Simulation summary

c-Si (Fd-3m) at a substitutional Al doping level of 7.7×10²⁰ cm⁻³ (atomic fraction 1.56%), neutral dopants on a regular lattice, r2SCAN cell of the dopant-free crystal, SOC off by r2SCAN meta-GGA (remark: not checked against measurements) → energy difference between the valence band edge and the Fermi level (Ev − EF) 0.240 eV, depth of the Fermi level below the CBM 0.951 eV
F-43m SiGe containing 7.3×10²⁰ cm⁻³ of Ga_Si defects (3.12% of Si sites), ordered alloy, neutral dopants in a periodic supercell, undoped r2SCAN lattice parameters, without SOC by LAK on r2SCAN geometries (remark: not checked against measurements) → rigid-band EV − EF of the undoped host at the same hole density 0.289 eV, DOS at the Fermi level in the rigid-band approximation (undoped host, same hole density) 4.1e+21 per eV per cm³